crystal; symmetry; system; method; remark; result
amorphous Al2O3 with 7.2 F/nm²; -; ligand transfer F* + Al(C2H5)3 → C2H5* + AlF(C2H5)2, which hands C2H5 to a top Al atom (originally bonded to 2 O and 2 F), 1.11 nm² cell; transition-state theory on HSE06-D3(BJ)//r2SCAN+rVV10; "r2SCAN+rVV10 missed its lab check on barriers; a higher saddle may lie on the way; one patch of a glass that a learned potential made; the products lie above the transition state; the surface is metastable, as it has a lower form"; "log10 of the first-order rate constant in s⁻¹ for reaction of the adsorbed reactant at 150 °C 4.8; log10 of the first-order rate constant in s⁻¹ for reaction of the adsorbed reactant at 250 °C 6.3; log10 of the first-order rate constant in s⁻¹ for reaction of the adsorbed reactant at 350 °C 7.2"
gaseous Ni(O2CH); -; name: (formato)nickel; CCSD(T)//ωB97X-D3(BJ); "not checked against measurements; this method's vertical and adiabatic electronic energies are in an impossible order, so at least one is poor"; vertical electron affinity EA_v 0.73 eV
H-terminated Si(111) (one H per surface Si atom); -; etch step (*Si)GeI3 + H2O(g) → *SiH + GeI3(OH)(g) (H2O breaking the last Ge-Si back bond), 1.15 nm² cell; r2SCAN+rVV10; a structure isn't fully relaxed; "Ge-O distance at the transition state (a bond that the reaction forms) 2.03 Å; Si-H distance at the transition state (a bond that the reaction forms) 2.11 Å; oxygen–hydrogen separation in the transition state for the bond that breaks 1.03 angstrom; germanium–silicon separation in the transition state for the bond that breaks 3.79 angstrom"
amorphous form of GaF3; -; ligand transfer F* + Sn(acac)2 → acac* + SnF(acac), which hands acac to a top Ga atom (originally bonded to 5 F), 1.39 nm² cell; rev-vdW-DF2//r2SCAN+rVV10; "r2SCAN+rVV10 missed its lab check on barriers; a lower path may exist; a more strongly bound state lies off this path; one site of one small amorphous model"; max_(i<j) (E_j − E_i) along the reaction path, including desorption 0.84 eV
bare AlN(10-10); -; recoil ejection of Al from the surface, kick 50° from the outward normal at a random open azimuth to the Al atom, which has 3 Al-N bonds to the surface and lies 0.21 Å below the highest atom, 0.93 nm² cell at 0 K; HSE06 on r2SCAN geometries; not checked against measurements; rigid dissociation energy for loss of neutral Al (no atoms relaxed) 11.79 eV
β-Ga2O3; -; F–Li complex (F_O–Li_Ga), charge +1, spin 1, on the Ga site with 4 O at a mean 1.84 Å and the O site with 3 Ga at a mean 1.91 Å, about Cs symmetry, nucleus: Ga with 4 O at 1.82 to 1.89 Å, 1.89 Å from the atom with the most spin, mean of 2 alike; DD-PBE0 on HSE06 geometries; the sign means little, as η is near 1; ⁶⁹Ga nuclear quadrupole coupling eQV_zz/h 24.1 MHz
AlAs (F-43m) at a substitutional Mg doping level of 6.8×10²⁰ cm⁻³ (Al-site dopant fraction x = 3.12%); -; periodic array of neutral dopants, at the undoped r2SCAN lattice, no spin-orbit coupling; r2SCAN; the same calculation in HSE06 missed its lab check; "plasma effective mass of holes (undoped host, rigid bands, same carrier density) 0.552 m_e; bare plasma energy for the same number of holes in the rigid bands of the undoped host 1.31 eV"
amorphous phase of In-Ga-Zn-O with 1:1:2 cation stoichiometry; -; metal atom (of those within 4 Å) whose 1s level changes most at an O vacancy (charge +2); r2SCAN ΔSCF; "not checked against measurements; a learned potential made the glass; most sites include a lasting rearrangement of the glass"; 1σ scatter in ΔE_B(In 3d) over 7 sites where the atom is In 0.44 eV
beta-Si3N4; -; Ir-on-Si substitution (Ir_Si), charge 0, spin 1/2, about Cs symmetry, nucleus: N with 3 Si at 1.72 Å, 4.41 Å from the atom with the most spin; PBEsol on HSE06 geometries; -; "a_iso(¹⁴N) 3.60 MHz; nitrogen-14 anisotropic hyperfine parameter (A∥ − a)/2 0.95 MHz; ¹⁴N nuclear quadrupole coupling constant -2.05 MHz; spin density integrated over the atom's Voronoi cell 0.018 electrons"
amorphous phase of In-Ga-Zn-O with 2:1:2 cation stoichiometry; -; O atom (bonded to 1 In, 1 Ga and 2 Zn at 1.96 to 2.18 Å), defect-free, quenched sample 5; HSE06 on r2SCAN geometries; "such values missed their lab check; a learned potential made the glass"; electric quadrupole coupling constant C_Q of the O-17 nucleus -2.15 MHz
hydroxylated (001) surface of monoclinic HfO2 with 7.6 bridging OH per nm²; -; recoil ejection of Hf from the surface, kick along the outward normal to the Hf atom, which has 6 Hf-O bonds to the surface and lies 1.70 Å below the highest atom, 1.06 nm² cell at 0 K, one trajectory after a recoil of 12.63 eV, the departing fragment being the kicked atoms with any ligands that hung on them, less any that have broken away; r2SCAN molecular dynamics; may be off, as the trajectory didn't conserve energy well; "local magnetic moment of the ejected fragment (atomic spheres) at 199.25 fs 0.00 Bohr magnetons; local magnetic moment of the ejected fragment (atomic spheres) at 249.91 fs 0.00 Bohr magnetons; local magnetic moment of the ejected fragment (atomic spheres) at 318.91 fs 0.00 Bohr magnetons; local magnetic moment of the ejected fragment (atomic spheres) at 383.41 fs 0.00 Bohr magnetons; local magnetic moment of the ejected fragment (atomic spheres) at 449.41 fs 0.00 Bohr magnetons; local magnetic moment of the ejected fragment (atomic spheres) at 528.91 fs 0.00 Bohr magnetons"
MoP; P-6m2; WC-type structure, in shear on (10-10) along [-12-10], other stresses relaxed; r2SCAN; -; "ε_⊥ (normal to the slip plane) at shear strain γ = 21% 3.3 %; ε_⊥ (normal to the slip plane) at shear strain γ = 22.8% 3.8 %; ε_⊥ (normal to the slip plane) at shear strain γ = 24.5% 4.4 %"